Calculated properties

Compound & Symmetry & Case & Functional & Calculated electronic band gap [eV] \\
\hline
Sc2Si3 (100) surface & Fdd2, No. 43 & thickness t = 9.0 Å & DFT-PBEsol & 0.0 \\
K2W2O7 & P21/c & (010) surface, 6.9 Å film & DFT (LDA) & 2.1 \\
MgZnCd4S2Se4 & Cm, No. 8 & - & hybrid DFT (HSE06) & 2.0 \\
Al5N3As2 & C2, No. 5 & - & hybrid DFT (HSE06) & 1.7 \\